CaTiCl5 in C2/c was studied in DFT-PBEsol, where its largest on-site spin moment equals 0.820 μ_B. rhombohedral MnNa2TeO6 in R3 (AFM, alternating (10-10) planes) was studied in DFT-HSE06, where its largest on-site spin moment equals 2.957 μ_B. Ba2MnO3 in P-3m1 (at 16 GPa) was studied in DFT-PBEsol, where its largest on-site spin moment equals 4.033 μ_B. Within DFT-HSE06, monoclinic Cd3MnMg4S4Te4 in Cm (+4.5% strain along [010], no Poisson relaxation) is found to have a largest on-site spin moment of 4.527 μ_B. Cs4IrS4 in C2/m (+1.5% uniaxial strain along [100]) was studied in DFT-PBEsol (remark: not the ground state), where its largest on-site spin moment equals 1.234 μ_B, its strain energy per atom equals 0.395 meV per atom and its applied uniaxial stress (σ > 0 for tension) equals 0.238 GPa. monoclinic RuMnBr6 in C2/m (-2.4% biaxial strain parallel to (010), zero out-of-plane strain) was studied in DFT-HSE06, where its largest on-site spin moment equals 4.501 μ_B. trigonal MoBaPO6 in P-31c (at the lattice parameters of BaMoAsO6) was studied in DFT-r2SCAN, where its largest on-site spin moment equals 0.845 μ_B. Within DFT-PBEsol, hexagonal CmCl3 in P63/m (strained +1.2% in shear between [11-20] and [1-100]) is found to have a largest on-site spin moment of 6.674 μ_B, a strain energy per atom of 0.209 meV per atom and a shear stress of 0.195 GPa. Within DFT-r2SCAN, cubic Mo2Bi2O7 in Fd-3m is found to have a largest on-site spin moment of 1.768 μ_B. Within DFT-PBEsol, trigonal MnScCsI6 in P312 (-1.5% (0001) biaxial strain) is found to have a largest on-site spin moment of 4.303 μ_B, a magnetocrystalline anisotropy per atom (positive favours an easy axis over an easy plane) of 0.002 meV per atom, a magneto-crystalline anisotropy energy (MAE) per volume (positive values favour an easy axis) of 0.009 MJ/m³, an orbital moment of the most magnetic element of 0.029 μ_B, a strain energy per atom of 1.419 meV per atom and a direction-averaged in-plane stress σip (positive for tension) of -0.326 GPa. Within DFT-r2SCAN, LaCuF6 in R-3m is found to have a largest on-site spin moment of 1.160 μ_B. Within DFT-PBEsol, trigonal TaMoTiO6 in P-31c (+3% uniaxial deformation along [11-20]) is found to have a largest on-site spin moment of 2.119 μ_B, a strain energy per atom of 8.099 meV per atom and an applied uniaxial stress (σ > 0 for tension) of 8.159 GPa. Within DFT-r2SCAN, rhombohedral PuO in R-3m (+0.8% uniaxial deformation along [1-100]) is found to have a largest on-site spin moment of 5.004 μ_B. A nanosheet of VCl3 (at the lattice parameters of TiCl3) was studied in r²SCAN+rVV10, where its largest on-site spin moment equals 1.866 μ_B. trigonal IrNa2F6 in P-31m (under 10 GPa) was studied in PBEsol+SOC, where its largest on-site spin moment equals 0.215 μ_B and its highest atom-resolved orbital moment mL in absolute value equals 0.353 μ_B. Within ωB97X, tetragonal NpCu4O5 in I4/m is found to have a largest on-site spin moment of 1.619 μ_B. Within DFT-r2SCAN, CaTiBr5 in C2/c is found to have a largest on-site spin moment of 0.915 μ_B. monoclinic InCrTe4 in P2/m (-4.5% uniaxial deformation along [010]) was studied in M06-SX, where its largest on-site spin moment equals 3.306 μ_B. tetragonal VPb2O4 in I4/mmm (at the lattice parameters of Ba2VO4) was studied in DFT-r2SCAN, where its largest on-site spin moment equals 0.853 μ_B. MgV5O12 in C2 was studied in DFT-HSE06, where its largest on-site spin moment equals 2.167 μ_B. triclinic C8H28F6N2O4V2 in P-1 (under 0.5 GPa) was studied in r²SCAN+D3(BJ)+SOC, where its largest on-site spin moment equals 1.035 μ_B and its highest atom-resolved orbital moment mL in absolute value equals 0.012 μ_B. Within TASK, tetragonal NpOSe in P4/nmm is found to have a largest on-site spin moment of 3.366 μ_B. SrVF6 in R-3m (spins alternating (10-11) planes) was studied in B3LYP, where its largest on-site spin moment equals 0.944 μ_B. Within revM11, monoclinic C2H8MnN2O4Te2 in P21/c (under 8 GPa) is found to have a largest on-site spin moment of 4.593 μ_B.